DFT results

| formula | symmetry | system | method | remark | electron affinity [eV] | measured |
|---|---|---|---|---|---|---|
| CrGeO$_{4}$(110) | I4$_{1}$md, no. 109 | 4.4 Å thick film | BEEF-vdW | - | 6.7 | - |
| MgZn$_{2}$S$_{2}$Te(100) | Imm2, no. 44 | 4.0 Å thick film | DFT-HSE06 | - | 2.9 | - |
| GaCl | C2/m | sheet, 3 layers | r²SCAN+D4 | - | 3.9 | - |
| MgCdHgS3 | Imm2 | (010) surface, 6.2 Å film | DFT-HSE06 | - | 3.8 | - |
| stannous sulfide(001) | P4/nmm, no. 129 | 5.7 Å thick film | MVS | - | 3.0 | SnS (Pnma): electron affinity = 3.65 eV (single crystal, 300 K, XPS and IPES) |
| Al$_{5}$P$_{2}$As$_{3}$(100) | C2, no. 5 | 8.8 Å thick film | HISS+SOC | - | 4.6 | - |
| copper(II) tetracyanidoborate | - | free-standing 2D crystal | r²SCAN+D4 | - | 7.4 | - |
| BeCd$_{3}$S$_{4}$(100) | I-42m, no. 121 | 14.0 Å thick film | r²SCAN+rVV10 | - | 5.4 | - |
| zinc-blende CdSe | F-43m | (110) surface, 4.3 Å film | r²SCAN+rVV10 | - | 3.8 | CdSe (hexagonal, P63mc): electron affinity = 4.95 eV |
| CuGeP$_{2}$ | - | thin film exposing the (110) face, ≈8-Å-thick layer with the outermost P substituted by As, indices in the ordered crystal's lattice basis | HISS | doubtful | 5.1 | - |
| β-sodium metagallate(010) | - | 10.8 Å thick film | BEEF-vdW | - | 3.6 | - |
| Cd$_{2}$HgZn$_{2}$Se$_{5}$(11-20) | R3m, no. 160 | 4.2 Å thick film | DFT-HSE06 | - | 3.6 | - |
| CaSn$_{2}$O$_{3}$ | Pnma, no. 62 | free-standing 2D crystal, layer count 1 | MS0 | - | 2.7 | - |
| alpha-TeO2 | P41212 | (100) surface, 12.1 Å film | HSE03 | - | 2.4 | - |
| BaMgBiH(100) | P4/nmm, no. 129 | 9.4 Å thick film | HSEsol | - | 2.1 | - |
| barium zinc oxysulfide(100) | Pca2$_{1}$, no. 29 | 15.6 Å thick film | DFT-HSE06 | - | 1.8 | - |